Calculated properties

| compound | space group | system | method | remark | result |
|---|---|---|---|---|---|
| PtSb5Ti10 | No. 97 | neutral Ti-site vacancy (V(Ti)) (15-fold site), 32-atom supercell, referenced to the pure elements | HSE | doubtful: it includes the strain energy of another functional's geometry | formation energy 2.11 eV |
| Al3CuTi2 | No. 156 | neutral Ti-site vacancy (V(Ti)) (next to 6 Al and 6 Ti), 24-atom supercell, referenced to the pure elements | OFR2 | doubtful: it includes the strain energy of another functional's geometry | formation energy 2.29 eV |
| Ni7PtSn8 | No. 164 | - | GGA-PBEsol | - | formation energy -0.34 eV/atom |
| ReSeTe | No. 216 | - | HISS+SOC | - | theoretical band gap 0.53 eV |